First-principles data

[optPBE-vdW] Mg₃Ga₂O₆ in R3m (remark: doubtful: it includes the strain energy of another functional's geometry): ΔHf = -2.5 eV atom⁻¹
[AM05] NiAuPd₃In in P6̄m2 (remark: doubtful: it includes the strain energy of another functional's geometry): ΔHf = -0.1 eV atom⁻¹